Compound	Space group	System	Theory	Remark	Result
WRhCo2	Amm2	-	HSE03	-	D(E) averaged from about 0.4 eV below to about 0.4 eV above E_F 0.435 states/eV per atom; near-E_F spin polarization 7.15 %; highest spin magnetic moment among all atomic sites 1.618 μ_B
RuIr4	I4/m	(100) slab, d_slab = 6.0 Å	HSE	-	work function φ 5.10 eV
Y8SnSb3Te4	R-3m	neutral vacancy on the antimony sublattice, 32 atoms per supercell	GGA-PBEsol	-	D(E) averaged from about 0.4 eV below to about 0.4 eV above E_F 0.402 states/eV per atom
SrIrCoB2	I-4m2	(100) slab, d_slab = 3.7 Å	HSE	doubtful	D(E) averaged from about 0.2 eV below to about 0.2 eV above E_F 0.431 states/eV per atom
Hf5BN4	I4/m	substitutional selenium on the nitrogen site, substitution level 1/12	HSE	-	D(E) averaged from about 0.4 eV below to about 0.4 eV above E_F 0.218 states/eV per atom
YCo2Ge2	I4/mmm	-	r²SCAN	-	D(E) averaged from about 0.2 eV below to about 0.2 eV above E_F 0.516 states/eV per atom
Cd2SnBr6	C2/m	substitutional aluminum on the cadmium site, substitution level 1/8	HSE06+D3(BJ)	doubtful: a missing or small moment may come from starting with too little spin, or none	substitution energy 1.34 eV
NaMgCuF6	P312	(11-20) surface, 5.1 Å film	r2SCAN+rVV10	doubtful: the run may have ended in a false, metastable or unconverged electronic or spin state	computed direct gap E_g,dir 0.883 eV
La4Te3S	R-3m	(11-20) slab, d_slab = 10.9 Å	N12	-	work function φ 2.35 eV
SrHfIr2Al	I-4m2	neutral vacancy on the iridium sublattice, 25-atom supercell, referenced to the pure elements	DFT-LDA	doubtful: it includes the strain energy of another functional's geometry	formation energy 2.79 eV
SrPtIn4	Cmcm	-	HSE	-	computed band gap 0.00 eV
Pt3B	P2221	neutral H interstitial, 32-atom cell, Pt-rich	r²SCAN	-	formation energy 0.25 eV
Ba2TaAs3	-	(100)-oriented slab, roughly 13 angstroms thick, using the ordered phase's crystallographic axes	r²SCAN	doubtful	D(E) averaged from about 0.2 eV below to about 0.2 eV above E_F 0.278 states/eV per atom
W3Mo2	R-3m	(0001) surface, 13.6 Å film	r²SCAN	-	mean NN distance 2.627 Å; slab thickness between the outermost nuclei 12.17 Å; shortest interatomic distance 2.461 Å
Ta2Nb2MoSe10	R3m	neutral vacancy on the tantalum sublattice (site 2 of 2), 45-atom supercell, referenced to the pure elements	HSE06+D3(BJ)	doubtful: it includes the strain energy of another functional's geometry	formation energy 5.34 eV
IrNi5	Cm	-	HSE	-	magnetic moment 0.83 μ_B/atom
AgCu3Al2	P3m1	-	PET-OMAD-S (machine-learned potential)	-	softest optical mode frequency at q = 0 (negative if unstable) 47.19 cm-1
ScHfCu	I4mm	-	MS-B86bl	doubtful: it includes the strain energy of another functional's geometry	E_f -0.10 eV per atom
Pt2In3	P-3m1	substitutional copper on the indium site (6-fold site), substitution level 1/18	GGA-PBEsol	doubtful	substitution energy 0.77 eV
KRbCoF6	F-43m	-	GGA-PBEsol	-	magnetic moment 0.11 μ_B/atom
Hf2TiN	Immm	(010) surface, 4.1 Å film	r2SCAN+SOC	-	specific surface energy 1.92 J/m2
Nb2Ru3In	P4/mmm	neutral niobium antisite on the indium site, 24 atoms per supercell	r²SCAN	-	mean outward relaxation of the nearest neighbours around the defect -0.029 Å; largest displacement magnitude among host-lattice atoms 0.061 Å
Ta5Nb3	P4/mmm	-	GGA-PBEsol	-	second-order elastic constant C33 288.6 GPa; second-order elastic constant C44 59.10 GPa; Poisson's ratio (Voigt–Reuss–Hill average) 0.361; longitudinal wave velocity of the polycrystalline aggregate 4.476 km/s; transverse wave speed c_T in a polycrystalline solid 2.086 km/s; elastic Debye temperature θ_D 268.8 K
InAl2N3	R3	neutral vacancy on the aluminum sublattice (site 2 of 2), 24-atom supercell, referenced to the pure elements	HSE	doubtful: it includes the strain energy of another functional's geometry	formation energy 9.83 eV
Zr3Ti2S10	C2/m	free-standing 2D crystal, 1 ML	HISS	-	computed band gap 1.85 eV
SbSeI	P21/c	substitutional bromine on the iodine site, substitution level 1/12	rev-vdW-DF2	-	unit cell dimension a 4.133 Å; cell length b 10.48 Å; cell length c 8.710 Å; ⟨d_NN⟩ (dopant site, 2-fold coordination) 2.997 Å; relative variation of the volume per atom -0.673 %
Sb2ScAlO6	R3m	-	r2SCAN+rVV10	-	computed band gap 3.59 eV
Ca2TeF2	I4/mmm	substitutional lanthanum on the calcium site, substitution level 1/10	vdW-DF-cx	doubtful: it includes the strain energy of another functional's geometry	substitution energy 1.05 eV
2H-BaNiO3	-	substitutional lutetium on the barium site, substitution level 1/6	HSE	doubtful: the result may have an error that comes from the set-up or the analysis	⟨d_NN⟩ (dopant site, 12-fold coordination) 2.763 Å
Ag6Zn6Sn	C2/m	Mg substituting for Zn (site 1 of 2), 1 in 12	DFT-LDA	-	D(E) averaged from about 0.4 eV below to about 0.4 eV above E_F 0.265 states/eV per atom
La6PtSe5	C2/m	(010) slab, d_slab = 19.1 Å	vdW-DF3-opt1	-	D(E) averaged from about 0.2 eV below to about 0.2 eV above E_F 0.701 states/eV per atom
Ni6In2BiSb	P-6m2	neutral vacancy on the nickel sublattice (next to 2 In, 6 Ni and 3 Sb), 30 atoms per supercell	HSE	-	D(E) averaged from about 0.4 eV below to about 0.4 eV above E_F 0.396 states/eV per atom